r2SCAN+rVV10 run on triclinic BiBr11 (space group P-1) finished: bismuth 6s occupation number per atom = 2.0, normalized first moment of the occupied Bi 6s projected density of states about the VBM = -9.77 eV, bismuth 6p occupation number per atom = 2.0, bromine 4p occupation number per atom = 5.1, normalized first moment of the occupied Br 4p projected density of states about the VBM = -2.04 eV